Calculated properties

Within r2SCAN+rVV10, the 12-cation-layer unsupported (110) slab of anatase TiO2 (space group I41/amd) (bare) (remark: not checked against measurements) is found to have a surface stress along the cell's 5.34 Å edge (positive if tensile) of -1.30 N/m, a surface stress perpendicular to the cell's 5.34 Å edge (positive if tensile) of 0.70 N/m and a magnitude of the shear surface stress along the cell's 5.34 Å edge of 0.98 N/m.